{"compound": "NbLiB3H", "space_group": "No. 8", "system": "no spin", "method": "r2SCAN", "compression modulus [GPa]": 98}